Task: estimate the PBEsol+SOC result for AgDyTe<sub>2</sub> (P-42<sub>1</sub>m, tetragonal).
Answer: total magnetic moment per atom 1.19 μ_B/atom